{"compound": "orthorhombic Y₆PdS₄", "space_group": "Cmcm, #63", "method": "r2SCAN meta-GGA", "net magnetization [Bohr magnetons per atom]": 0.05}
{"compound": "tetragonal RaPbF₄", "space_group": "P4/nmm, #129", "method": "r2SCAN meta-GGA", "electronic band gap at the r2SCAN level without SOC [eV]": 4.63}
{"compound": "monoclinic Ba₂U₃S₈", "space_group": "C2/m, #12", "method": "r2SCAN+rVV10", "number of 5p electrons per barium atom in filled states": 6.0, "occupied Ba 5p band center relative to the Fermi level [eV]": -13.36, "number of 6d electrons per uranium atom in filled states": 2.3, "number of 5f electrons per uranium atom in filled states": 2.9, "occupied U 5f band center relative to the Fermi level [eV]": -1.07, "number of 3p electrons per sulfur atom in filled states": 4.7}
{"compound": "tetragonal BaPtAuSn₂", "space_group": "P4/nmm, #129", "method": "r2SCAN meta-GGA", "principal EFG component Vzz at the Ba site [×10²¹ V/m²]": 2.71, "electric field gradient asymmetry η at the barium nucleus": 0.00, "Ba quadrupolar coupling magnitude [MHz]": 15.5, "Ba NQR frequency ν_NQR (highest line) [MHz]": 7.73}
{"compound": "Pt2Au7", "space_group": "P-62m", "method": "r2SCAN meta-GGA", "volume-normalized absorption cross section of a small nanosphere in water (400–700 nm) [μm²/μm³]": 21, "volume-normalized absorption cross section of a small nanosphere in water (700–1350 nm) [μm²/μm³]": 4.8}
{"compound": "orthorhombic NaTlCa₂O₄", "space_group": "Imma, #74", "method": "r2SCAN meta-GGA", "volume [Å^3/atom]": 13.5}
{"compound": "V6CoPd", "space_group": "Pm-3", "method": "r2SCAN meta-GGA", "magnetization [T]": 0.079, "Fermi-level spin polarization [%]": 24}
{"compound": "tetragonal Sc₆HfIn", "space_group": "P4/mmm, #123", "method": "r2SCAN meta-GGA", "Im ε_inter at ħω = 0.5 eV": 62, "Im ε_inter at ħω = 0.75 eV": 57, "Im ε_inter at ħω = 1 eV": 52, "Im ε_inter at ħω = 1.25 eV": 31, "Im ε_inter at ħω = 1.5 eV": 24, "Im ε_inter at ħω = 2 eV": 16}
{"compound": "orthorhombic ZrRhPdPt", "space_group": "Pmmm, #47", "method": "r2SCAN meta-GGA", "mean imaginary part of the interband dielectric function from 800 to 2500 nm": 20}
{"compound": "monoclinic BaAuScSe₃", "space_group": "P2₁/m, #11", "method": "r2SCAN+rVV10", "Sc quadrupolar coupling magnitude [MHz]": 8.17, "Sc NQR frequency ν_NQR (highest line) [MHz]": 1.65}
{"compound": "Zn5Ga2Al12", "space_group": "Immm", "method": "r2SCAN meta-GGA", "resistivity–mean free path product along the worst axis [×10⁻¹⁶ Ω m²]": 8.51}
{"compound": "C12H20N10O6Zn", "space_group": "P-1", "method": "HSE06 hybrid DFT", "computed minimum direct band gap [eV]": 4.63, "computed band gap including spin-orbit coupling [eV]": 4.62}
{"compound": "tetragonal zinc sulphate", "space_group": "I4̄, #82", "method": "HSE06 hybrid DFT", "computed minimum direct band gap [eV]": 7.23, "computed band gap including spin-orbit coupling [eV]": 6.69}
{"compound": "monoclinic TlMgFeCl₅", "space_group": "C2/c, #15", "method": "HSE06 hybrid DFT", "computed electronic band gap [eV]": 3.65}
{"compound": "hexagonal PrHoH₂Br₄", "space_group": "P6̄m2, #187", "method": "r2SCAN+rVV10", "in-plane electron effective mass m*ab [m0]": 2.5, "electron effective mass along c [m0]": 4.2}
{"compound": "tetragonal Cs₂RbTaPo₄", "space_group": "I4̄2m, #121", "method": "r2SCAN shifted to the HSE06 gap + SOC", "ordinary refractive index at 589 nm": 2.86, "refractive index for 589 nm light polarised parallel to the c-axis": 2.89}